First-principles data

* ZnHg2Te3 (space group I-4m2), Sb_Te center (next to 4 Hg), 1 in 15: PBEsol energy of substitution 0.95 eV
* GaAlPtRh2IrMn2 (space group I2_12_12_1): r2SCAN density of electronic states g(E) within roughly 0.4 eV on either side of the Fermi level 0.219 states/eV per atom, spin polarisation near the Fermi level 49.85 %, largest single-site spin moment (m_max) 3.854 Bohr magnetons
* W2SSeTe2 (space group P3m1), P_Se center, 1 in 4: SOGGA11 (remark: doubtful: it includes the strain energy of another functional's geometry) energy of substitution 1.03 eV
* SnMg4Sr2Ge3 (space group P-4m2), Va_Mg^× center (site 3 of 3), 30-atom cell: optB86b-vdW density of electronic states g(E) within roughly 0.4 eV on either side of the Fermi level 0.317 states/eV per atom
* Al3Cu3NbTa (space group P4mm), Va_Cu^× center (next to 4 Al, 4 Cu and 4 Nb), 32-atom cell, from the pure elements: r2SCAN+SOC (remark: doubtful: it includes the strain energy of another functional's geometry) formation energy E_f 1.43 eV
* GaNiHf (space group P-62m), Zn_Ga center, 1 in 9: PET-OMat-S (machine-learned potential) energy of substitution 0.50 eV
* Zr3Co2PtAl3 (space group P-62m): optB88-vdW density of electronic states g(E) within roughly 0.4 eV on either side of the Fermi level 0.605 states/eV per atom
* Ni2LaSi2(1 0 0) (space group P4/nmm), 6.1 Å film: r2SCAN WF 3.67 eV
* Ti4Co7Ge6 (space group Im-3m), Au substituting for Co (4-fold site), 1 in 14: optB88-vdW density of electronic states g(E) within roughly 0.4 eV on either side of the Fermi level 0.876 states/eV per atom
* ScSH (space group P-6m2), (11-20) surface, 8.7 Å film: TASK EA 2.91 eV
* GaRhFeZr(1 1 0) (space group F-43m), 4.3 Å film: PBEsol WF 4.04 eV
* orthorhombic CuGeO3, As_O center (3-fold site), 1 in 18: GAM (remark: not the ground state) total spin magnetic moment of the cell 1.011 Bohr magnetons, largest single-site spin moment (m_max) 0.456 Bohr magnetons
* CuAg3Co3Ir (space group P-4m2), Cu_Ir^× center, 32-atom cell, from the pure elements: r2SCAN (remark: doubtful: it includes the strain energy of another functional's geometry) formation energy E_f -0.86 eV
* Nb4Ti (space group C2/m): r2SCAN density of electronic states g(E) within roughly 0.2 eV on either side of the Fermi level 1.376 states/eV per atom
* Pt2Co3Fe5(1 1 0) (space group P4/mmm), 7.7 Å film: PBEsol surface formation energy 2.61 J/m2
* ZrY3As4 (space group Cmmm), Ge_As center (next to 4 Y and 2 Zr), 1 in 16: r2SCAN-L density of electronic states g(E) within roughly 0.4 eV on either side of the Fermi level 0.233 states/eV per atom
* Mg2Sc3Pd4 (space group P-3m1), (10-10) surface, 7.9 Å film: WC density of electronic states g(E) within roughly 0.2 eV on either side of the Fermi level 0.821 states/eV per atom
* Al6Fe (space group Cmcm), Zn_Al center (site 2 of 3), 1 in 24: r2SCAN density of electronic states g(E) within roughly 0.4 eV on either side of the Fermi level 0.296 states/eV per atom
* Fr5Br4I (space group Immm): r2SCAN average electron effective mass 0.34 m₀
* IrScBaO6(11-20) (space group P312), 8.0 Å film: r2SCAN+rVV10 density of electronic states g(E) within roughly 0.2 eV on either side of the Fermi level 0.361 states/eV per atom, spin polarisation near the Fermi level 74.26 %, largest single-site spin moment (m_max) 1.105 Bohr magnetons
* BaAl2Ge2 (space group I4/mmm), (100) surface, 8.5 Å film: vdW-DF-cx (remark: doubtful: it includes the strain energy of another functional's geometry) surface formation energy 0.94 J/m2
* Ga2InP2Sb (space group Imm2), Ge_P center (next to 4 Ga), 1 in 10: optPBE-vdW (remark: doubtful: it includes the strain energy of another functional's geometry) energy of substitution 0.67 eV
* inverse spinel TiMg2O4 (space group Imma), P_O center (next to 3 Mg and 1 Ti), 1 in 16: r2SCAN total spin magnetic moment of the cell 1 Bohr magnetons, largest single-site spin moment (m_max) 0.351 Bohr magnetons
* AgIr2Mg6(11-20) (space group P-3m1), 6.8 Å film: r2SCAN surface formation energy 1.16 J/m2
* ReCr2O6 (space group P42/mnm): r2SCAN+rVV10 (remark: doubtful: it includes the strain energy of another functional's geometry) heat of formation -2.17 eV per atom
* SrScCuTe3 (space group P21/m), (010) surface, 6.3 Å film: LDA EA 4.10 eV
* In2CdS2Se2 (space group C2), Va_In^× center (site 1 of 2), 35-atom cell, from the pure elements: HSE06 (remark: doubtful: it includes the strain energy of another functional's geometry) formation energy E_f 5.65 eV
* Sn3GeSi10 (space group Cm), P_Si center (site 9 of 10), 1 in 50: r2SCAN density of electronic states g(E) within roughly 0.4 eV on either side of the Fermi level 0.138 states/eV per atom
* Ba2MgAu, (110) film, about 8 Å thick (on the ordered crystal's own axes), with Ag for the outermost Au: HSE06 density of electronic states g(E) within roughly 0.2 eV on either side of the Fermi level 0.966 states/eV per atom
* PdSrF6 (space group R-3), Va_F^× center, 32-atom cell: r2SCAN calculated largest gap near E_F 1.600 eV, calculated gap between the highest occupied and lowest unoccupied levels 1.600 eV
* TaInO3(1 1 0) (space group C2/m), 12.5 Å film: HISS calculated lowest direct bandgap 2.629 eV
* Sn2Lu(0 0 1) (space group Cmcm), 6.4 Å film: BEEF-vdW calculated band gap 0.00 eV